crystal  symmetry  case  method  result
V₂RuPt  Pmmm, No. 47  3 + 3 superlattice  SCAN+rVV10  calculated E_g 0.00 eV
AgCO₃  R3̄c, No. 167  -  DFT-PBEsol  V/N 11.2 A^3/atom